DFT results

When a neutral La-on-Cu antisite defect (LaCu) in delafossite LaCuO₂ (space group #166) (32-atom supercell, referenced to the pure elements) is calculated with r2SCAN meta-GGA (remark: doubtful: it includes the strain energy of another functional's geometry), the energy of formation is -0.1 eV.

We ran PET-MAD-S 1.6 (machine-learned potential) on a neutral Ti vacancy (site 2 of 2) in HfTiN2 (space group P2/m) (24-atom cell, from the pure elements) and found that its energy of formation is 2.4 eV.

When a neutral Mg self-interstitial (Mgᵢ) in trigonal MgZn₂S₂Se (space group #156) (24-atom supercell, referenced to the pure elements) is calculated with MACE-MPA-0 (machine-learned potential), the energy of formation is 1.5 eV.

When a neutral Sn-on-Cu antisite defect (SnCu) in tetragonal SnCuO₂ (space group #99) (32-atom supercell, referenced to the pure elements) is calculated with PBE+D3(BJ), the energy of formation is -2.2 eV.

When a neutral vacant S site (VS) (next to 3 In) in rhombohedral zinc indium sulfide (28-atom supercell, referenced to the pure elements) is calculated with SevenNet-l3i5+D3(BJ) (machine-learned potential), the energy of formation is 1.4 eV.

When neutral C at an interstitial site (Cᵢ) in orthorhombic CoNi₂Si₆ (space group #71) (36-atom supercell, referenced to the pure elements) is calculated with DFT (PBEsol), the energy of formation is 4.0 eV.

When a neutral vacant Nb site (VNb) in orthorhombic TiNbO₄ (space group #65) (24-atom supercell, referenced to the pure elements) is calculated with DFT-LDA, the energy of formation is 5.7 eV.

When a neutral P-on-Au antisite defect (PAu) (3-fold site) in orthorhombic Au₂PbP₂ (space group #63) (30-atom supercell, referenced to the pure elements) is calculated with PET-OMAD-S (machine-learned potential), the energy of formation is 0.9 eV.